DFT results

Formula; Space group; Case; Functional; Remark; Result
α-cristobalite SiO2(101) with 2.4 OSiMe3 and 2.4 OH per nm²; -; "F atom (in a molecule with no bond to the surface; bonded to Cl; accepting an H bond from O; one of 2 alike) of intact adsorbed ClF3, coverage 0.61 per nm²"; r2SCAN ΔSCF on r2SCAN+rVV10 geometries; "its lab check passed, but had no case like this; one of several forms of this termination; at best metastable, as a reacted form is lower"; binding energy Eb of the fluorine 1s level with respect to the vacuum level of the surface without adsorbates (calibrated to one measured line) 690.20 eV
hafnium zirconate (HfZrO4); Pc; Al_Zr–Y_Hf pair, polar orthorhombic phase, Hf and Zr in alternate (001) planes, charge -1, spin 1/2, about C1 symmetry, nucleus: Zr with 7 O at 2.03 to 2.31 Å, 4.67 Å from the atom with the most spin; HSE06; "this charge is never the stable one; the isotropic part lacks core polarization"; b(⁹¹Zr) (axial hf coupling, A∥ = a + 2b) -0.79 MHz
Zr diffusion along the (11-22)[1-100] symmetric tilt grain boundary in hcp Ru; -; -; RPBE; the same calculation in r2SCAN missed its lab check; "migration barrier of the Zr_Ru–V_Ru complex in the [1-100] direction 2.58 eV; migration barrier of the Zr_Ru–V_Ru complex in the [11-2-3] direction 2.08 eV"
bare GaN(10-10); -; ordered monolayer of the phosphonic acid C6H7O3P (R-PO(OH)2 → RPO3H* + H*, R = phenyl, H* on a surface anion), 4.06 molecules per nm², 2 per cell; rev-vdW-DF2; protons moved, so the layer isn't quite the equation's product; "average number of bonds formed with the substrate 1.5 per molecule; average O–Ga bond length (molecule–surface) 1.87 angstrom"
amorphous In-Ga-Zn oxide (In:Ga:Zn = 5:1:6); -; "In atom (with a share of the trapped electrons; neighbours O at 2.12, 2.24, 2.33 and 2.45 Å; nearest metal In at 2.99 Å; 2.13 Å from the defect) at an O vacancy holding one H (charge -1; as H on metal; the missing O was bonded to 4 In; nearest metals In at 1.5 Å, In at 2.1 Å, In at 2.2 Å, In at 2.5 Å and Zn at 3.7 Å)"; LAK ΔSCF on r2SCAN geometries; "not checked against measurements; a learned potential made the glass; it may ionize in a larger cell; metals trap two of the electrons, and in HSE06 such forms are almost never as stable as charge +1; without the cell's charged background, about 0.2 eV higher per unit of positive charge"; core-electron binding energy shift ΔCEBE of In 3d from the In mean in the defect-free film -0.51 eV
HfAl3; I4/mmm; D022 structure; PBEsol on rescaled r2SCAN geometries; not checked against measurements; area-normalized bulk ballistic conductance G_bal/A along [110] at 300 K 0.462 ×10¹⁵ S/m²
reaction Al(Me-amd)(C2H5)* → Al(C2H5)* + Me-amd* on Al/Cu-terminated θ-CuAl2(101); -; Me-amd: N,N'-dimethylacetamidinate; harmonic transition-state theory on r2SCAN+rVV10//rev-vdW-DF2; "the same calculation in rev-vdW-DF2 missed its lab check on barriers; DFT didn't follow the whole path"; "log10(kf/s⁻¹) at 200 °C 4.5; log10(kf/s⁻¹) at 300 °C 5.9; log10(kf/s⁻¹) at 400 °C 6.9; lg(k_rev/s⁻¹) at 300 °C, site-normalised, unit coverages 9.3"
SiH3Br* → SiH3* + Br* on Si-terminated HfSi(210) (b < c < a); -; -; harmonic transition-state theory on RPBE//rev-vdW-DF2; it probably has a faster way to split; "log10(kf/s⁻¹) at 200 °C 7.9; log10(kf/s⁻¹) at 300 °C 8.8; log10(kf/s⁻¹) at 400 °C 9.4; lg(k_rev/s⁻¹) at 300 °C, site-normalised, unit coverages 4.9; log10 of the probability of reaction per surface impingement from the gas at 300 °C -1.0"